DFT results

Formula & Case & Method & Remark & Activation energy of the vacancy hop relative to Ti's own (barrier difference less binding) [eV] \\
\hline
substitutional gold on an titanium site in a-TiB2 & mean over sites & PBEsol on r²SCAN geometries & not checked against measurements; a learned potential made the glass; other atoms move most in some hops; some hops don't start from their lowest state; some hops differ from the host atom's; some hops end in hardly any well; sites were chosen for an easy hop of the host's atom & -1.09 \\
substitutional bismuth on an titanium site in a-Ti47N33O20 & mean over sites & RPBE on r²SCAN geometries & not checked against measurements; a learned potential made the glass; only 1 site gave a value; sites were chosen for an easy hop of the host's atom & -0.56 \\
substitutional beryllium on an titanium site in a-Ru50Ti50 & mean over sites & r2SCAN meta-GGA & this method missed its lab check; a learned potential made the glass; only 1 site gave a value; sites were chosen for an easy hop of the host's atom & -0.31 \\